First-principles data

* VCo3Al2 (space group P4/mmm), ε_[001] = -2.4%, uniaxial: HSE06 hybrid DFT calculated band-gap energy 0.0 eV
* CaS2 (space group C2/c): mBEEF enthalpy of formation -1.5 eV/atom
* CsAgCdTe2 (space group I-4m2): HSE06 hybrid DFT calculated direct band gap 1.807 eV
* Cu2ZnSiS2Se2 (space group Fmm2): rev-vdW-DF2 effective mass of electrons 0.14 m_0
* RuLiZn2 (space group P4/mmm): vdW-DF3-opt1 density of electronic states g(E) within roughly 0.2 eV on either side of the Fermi level 0.404 states/eV per atom
* CrAu3 (space group Pm-3m): DFT (PBEsol) frequency of the lowest Γ-point optical mode (negative values denote imaginary frequencies) 86.94 cm^-1
* ZnSiN2 (space group R3m): PET-OMAD-S+D3(BJ) (machine-learned potential) enthalpy of formation -0.7 eV/atom
* MgRh5 (space group R32), under biaxial strain of -2.4% in the (0001) plane: r2SCAN meta-GGA lattice strain perpendicular to the (0001) planes 1.914 %
* Rb3LuCl6 (space group R-3): HSE06 hybrid DFT enthalpy of formation -2.3 eV/atom
* Ga7AlSe8 (space group P3m1): DFT-LDA mh* (harmonic average over directions) 0.252 m_0
* YGeBi (space group Cmcm): SevenNet-l3i5 (machine-learned potential) incompressibility 60 GPa
* Ni2PdO4 (space group Cmmm): r2SCAN meta-GGA (remark: not the ground state) net spin moment 0.6 μB/atom